Calculated properties

[DD-RSH-CAM] Ba₃W₂O₉ (R-3c, No. 167), C_O center, 36f site at (-0.0, 0.16, 0.09) (remark: further charges may be stable): transition level above valence band (+4/+3) = 3.54 eV, transition level below conduction band (+4/+3) = 2.92 eV, transition level above valence band (+3/+2) = 3.59 eV, transition level below conduction band (+3/+2) = 2.87 eV, transition level above valence band (+2/+1) = 3.70 eV, transition level below conduction band (+2/+1) = 2.76 eV